DFT results

Calculations on the band of the O-H stretch of hydrogen-bonded OH bonded to Hf and Si (one mode per cell) at the reacting site before the step O-HfCl3* + N2H4 → O-HfCl2(NHNH2)* + HCl (earlier: HfCl4 binds at O-H and loses Cl as HCl) on α-cristobalite SiO2(101) with 4.9 single silanols per nm² (1.6 nm² cell) with DFT (PBEsol) (remark: not checked against measurements) yield an infrared intensity (per cell, field normal to the surface) of 1.8 km/mol.
Calculations on the band of the skeletal bend at Ge bonded to three Ge and O (mixed with the Hf-O stretch of OH bonded to Ge and Hf; antisymmetric Hf-Cl stretch of Cl bonded to Hf; one mode per cell) at the reacting site after the step O-H* + HfCl4 → O-HfCl3* + HCl on Ge(100)-(2×1), with one OH and one H on each dimer, and every OH on the same side of the row (1.3 nm² cell) with rev-vdW-DF2 (remark: not checked against measurements; the product may have lower forms) yield an infrared intensity (per cell, field normal to the surface) of 2.9 km/mol.
With r²SCAN+rVV10, we obtain for the band of the wag of SiH2 bonded to Ge and Si (mixed with the twist of SiH2 bonded to Ge and Si; one mode per cell) at the reacting site after the step Si2H6(g) → Si2H5* + H* (at the two atoms of one dimer (bare Si and bare Ge)) on clean Si(001)-2×1 (2.4 nm² cell) (remark: not checked against measurements; this method's intensities are noisy on Si and Ge, and weak ones by twofold or more; the product may have lower forms) an infrared intensity (per cell, field normal to the surface) of 3.0 km/mol.
Calculations on the band of the C-H stretch of CH3 bonded to Si (one mode per cell) at the reacting site after the step SiMe3(NMe2) → SiMe3* + NMe2* on bare (0001) surface of α-Al2O3 (supercell cross-section 1.4 nm²) with rev-vdW-DF2 (remark: not checked against measurements; the product may have lower forms) yield an infrared intensity (per cell, field normal to the surface) of 0.1 km/mol.
Calculations on the band of the scissor of NH2 bonded to two Si (one mode per cell) at the reacting site before the step N-MoF5* + N2H4 → N-MoF4(NHNH2)* + HF (earlier: MoF6 binds at N-H and loses F as HF; one surface proton had also moved) on β-Si3N4(0001) with 6.0 NH2 and 6.0 NH per nm² (1.5 nm² cell) with DFT (PBEsol) (remark: not checked against measurements; rough, from few k-points) yield an infrared intensity (per cell, summed over both in-plane directions) of 110 km/mol.
Calculations on the band of the symmetric N-H stretch of NH2 bonded to Al (one mode per cell) at the reacting site after the step N-H* + Hf(NEtMe)4 → N-Hf(NEtMe)3* + HNEtMe on AlN(10-10), with one NH2 on each top Al and one H on each top N (0.9 nm² cell) with r²SCAN+rVV10 (remark: not checked against measurements; noisy force constants; the product may have lower forms) yield an infrared intensity (per cell, field normal to the surface) of 5.8 km/mol.